Computed values

TASK on r2SCAN+rVV10 geometries gives (111)-oriented polar orthorhombic Hf0.5Zr0.5O2 (space group Pca2_1) between short-circuited (0001)-oriented ruthenium electrodes (6 cation planes thick, ordered alloy, hcp Ru strained to fit the film, abrupt single-domain model, polarization counted from cubic fluorite, with Mo in place of all the outermost cations and 1 O added for each outermost cation at its top interface) (remark: not checked against measurements; rough, as the potential in the film isn't linear) a ferroelectric modulation of the two-interface mean electron barrier (P↑ minus P↓) of -0.14 eV.

LDA on r2SCAN+rVV10 geometries gives a short-circuited CoSi2(001)/Hf0.5Zr0.5O2(001)/CoSi2(001) capacitor with a ferroelectric Pca2_1 film and Si-terminated electrodes (8 cation planes thick, ordered alloy, fluorite-type CoSi2 strained to fit the film, abrupt single-domain model, polarization counted from cubic fluorite, with 1/2 O removed and 1/2 N added for each outermost cation at its top interface) (remark: not checked against measurements; the electrode is strained by up to 5.1%) a ferroelectric modulation of the two-interface mean electron barrier (P↑ minus P↓) of 0.26 eV and a [E(P↑) − E(P↓)]/A of 0.15 J m-2.

r2SCAN+rVV10 predicts that a shorted capacitor of polar (Pca21) Hf0.5Zr0.5O2 (001) between Mo(110) electrodes (8 cation planes thick, ordered alloy, bcc Mo strained to fit the film, abrupt single-domain model, polarization counted from cubic fluorite, with Al in place of the metal of the electrode's first plane at its top interface) (remark: not checked against measurements; an electrode reconstructed) has a ferroelectric modulation of the two-interface mean electron barrier (P↑ minus P↓) of -0.40 eV, a [E(P↑) − E(P↓)]/A of 0.44 J m-2 and a first-order estimate of the voltage applied to the top electrode for equal stability of both polarities of -0.44 V.

RPBE on r2SCAN+rVV10 geometries gives (111)-oriented polar orthorhombic HfO2 (space group Pca2_1) between short-circuited (0001)-oriented ruthenium electrodes (6 cation planes thick, hcp Ru strained to fit the film, abrupt single-domain model, polarization counted from cubic fluorite, with 1 O added for each outermost cation at its top interface) (remark: not checked against measurements) a ferroelectric modulation of the two-interface mean electron barrier (P↑ minus P↓) of -0.02 eV and a [E(P↑) − E(P↓)]/A of -0.52 J m-2.